Calculations on Al grain boundary diffusion along the Σ9 (221)[1-10] symmetric tilt boundary in fcc Rh with RPBE (remark: the same calculation in r2SCAN missed its lab check) yield an energy of the substitutional Al above the most stable state of Al there of 0.00 eV, an energy of the pair of substitutional Al and a vacancy on Rh sites above the most stable state of Al there of 1.16 eV and an energy of the Al interstitial or interstitialcy above the most stable state of Al there of 0.85 eV.